According to PBE, a two-dimensional structure of HfSSe has a VBM depth below vacuum of 5.8 eV.

At the PBEsol level, a two-dimensional structure of AsP shows a VBM depth below vacuum of 4.5 eV.

According to HSE06, a two-dimensional structure of cadmium diiodide has a VBM depth below vacuum of 7.3 eV.